Compound; Space group; System; Theory; Remark; Result
BaSi2; P6/mmm; Ca substituting for Ba, 1 in 12; r2SCAN+SOC; -; N(E) within ~0.4 eV of E_F 0.522 states/eV per atom
MgHfZn2; Fm-3m; Cd substituting for Mg, 1 in 8; DFT-r2SCAN; -; N(E) within ~0.4 eV of E_F 0.305 states/eV per atom
Au12 Pd3 V1; P4/mmm; -; DFT-r2SCAN; -; "N(E) within ~0.4 eV of E_F 0.441 states/eV per atom; spin polarisation of the electronic states near the Fermi level 23.63 %; maximum local spin moment 2.624 μB"
V2Mo; Fd-3m; neutral Mo vacancy, 24-atom cell; DFT (LDA); -; N(E) within ~0.4 eV of E_F 1.154 states/eV per atom
Cu1 Ga1 Pt2; P4/mmm; -; DFT-PBEsol; -; N(E) within ~0.4 eV of E_F 0.230 states/eV per atom
Cu2 O3 Sr1; P2/m; -; LAK; -; N(E) within ~0.4 eV of E_F 0.301 states/eV per atom
Mo7CrN8; P3m1; Bi substituting for Mo (site 3 of 3), 1 in 14; DFT-r2SCAN; -; "N(E) within ~0.4 eV of E_F 0.377 states/eV per atom; spin polarisation of the electronic states near the Fermi level -17.23 %; total magnetic moment per cell 4.18 μB; maximum local spin moment 2.155 μB"
Al1 As1 In5 N5; P1; neutral O at an interstitial site (O_i), supercell size: 24 atoms; DFT-PBEsol; -; N(E) within ~0.4 eV of E_F 0.067 states/eV per atom
F6 Fr2 W1; Fm-3m; neutral Fr interstitial (Fr_i), supercell size: 36 atoms; TM; doubtful: the average over energy may be far from the value at the Fermi level itself, and can even change the other way; N(E) within ~0.4 eV of E_F 0.906 states/eV per atom
ZrTi2VN4; R-3m; S substituting for N (next to 3 Ti and 3 Zr), 1 in 16; DFT-r2SCAN; -; "N(E) within ~0.4 eV of E_F 0.476 states/eV per atom; spin polarisation of the electronic states near the Fermi level 23.84 %; total magnetic moment per cell 5.107 μB; maximum local spin moment 1.542 μB"
Co2 Hf1 Si2; I4/mmm; -; optB88-vdW; -; N(E) within ~0.4 eV of E_F 0.555 states/eV per atom
Hf5 N5 Sc1; P-1; O-for-N substitution (O_N) (site 2 of 3), 1-in-15 replacement; vdW-DF-cx; -; N(E) within ~0.4 eV of E_F 0.332 states/eV per atom
ScTe; P63/mmc; Pb substituting for Sc, 1 in 16; DFT-r2SCAN; -; N(E) within ~0.4 eV of E_F 0.644 states/eV per atom
C1 N1 O2 Sc4; I4/mmm; Zr-for-Sc substitution (Zr_Sc) (next to 1 C, 1 N and 4 O), 1-in-16 replacement; DFT-HSE06; -; N(E) within ~0.4 eV of E_F 0.169 states/eV per atom
Zr3C2Sn; P63/mmc; -; DFT-HSE06; -; N(E) within ~0.4 eV of E_F 0.228 states/eV per atom
Sr2Pd4PSb3; P-4m2; Cd substituting for Sb (4-fold site), 1 in 12; DFT-PBEsol; -; N(E) within ~0.4 eV of E_F 0.486 states/eV per atom
Ti2Ag; I4/mmm; Na substituting for Ag, 1 in 9; r2SCAN+D3(BJ)-ATM; -; N(E) within ~0.4 eV of E_F 0.779 states/eV per atom
Cr1 Zn6; I4/mmm; -; r2SCAN+rVV10; -; "N(E) within ~0.4 eV of E_F 0.340 states/eV per atom; maximum local spin moment 2.955 μB"
Au8 Bi1 Cu4; C2/m; neutral Bi-on-Au antisite defect (Bi_Au) (site 2 of 4), supercell size: 26 atoms; DFT-HSE06; -; N(E) within ~0.4 eV of E_F 0.288 states/eV per atom
Mg1 P1 Pt5; P4/mmm; Sb-for-P substitution (Sb_P), 1-in-4 replacement; DFT-r2SCAN; -; N(E) within ~0.4 eV of E_F 0.401 states/eV per atom
Co4 Ni3 Ru1; Pmmm; -; DFT (LDA); -; "N(E) within ~0.4 eV of E_F 1.554 states/eV per atom; spin polarisation of the electronic states near the Fermi level -23.11 %; maximum local spin moment 1.547 μB"
Hf2 Rh1 Ru1; Fm-3m; neutral H at an interstitial site (H_i), supercell size: 32 atoms; DFT-HSE06; -; N(E) within ~0.4 eV of E_F 0.567 states/eV per atom
La2SnGe2; P4/mbm; Pb substituting for Sn, 1 in 6; HISS; -; N(E) within ~0.4 eV of E_F 0.338 states/eV per atom
Se2 Te2 Ti1 Zr1; P3m1; neutral Zr monovacancy (V_Zr), supercell size: 24 atoms; DFT (LDA); -; N(E) within ~0.4 eV of E_F 0.441 states/eV per atom